| Compound | Space group | System | Functional | Result |
|---|---|---|---|---|
| monoclinic sodium aurate | No. 14 | - | DFT (r2SCAN) | D_calc 7.91 g/cm3; E_hull (compound itself excluded from the hull) -132 meV atom⁻¹; cohesive energy 3.43 eV atom⁻¹ |
| Na4PtIn | P63/mmc | - | DFT (r2SCAN) | D_calc 3.87 g/cm3; E_hull (compound itself excluded from the hull) 58 meV atom⁻¹; cohesive energy 2.26 eV atom⁻¹; DOS at E_F 0.36 per eV per atom |
| tetragonal Au4Pd2Sc3 | No. 139 | (001) facet | DFT (r2SCAN) | E_surf 1.39 J/m² |
| tetragonal AuRbH3 | No. 139 | (101) facet | r2SCAN+rVV10 | E_surf 0.36 J/m² |
| SrAg3SF | P4/nmm | - | DFT (r2SCAN) | ΔH_f -1.49 eV atom⁻¹ |
| monoclinic Nb2Ti | No. 11 | (221) facet | r2SCAN+rVV10 | E_surf 2.45 J/m² |
| Ti2InO | P63/mmc | - | r2SCAN+rVV10 | D_calc 6.67 g/cm3; E_hull (compound itself excluded from the hull) 107 meV atom⁻¹; cohesive energy 5.31 eV atom⁻¹; DOS at E_F 0.68 per eV per atom |
| trigonal AlGaIn2Se4 | No. 156 | - | DD-RSH-CAM with spin-orbit coupling | calculated energy by which the lowest direct gap exceeds the band gap with the DD-RSH-CAM functional 0.00 eV |